Simulation summary

PET-MAD-S 1.6 (machine-learned potential) run on Cd4AsPCl2 (space group Pm), 2 + 2 superlattice finished: mean atomic volume = 28.5 A^3/atom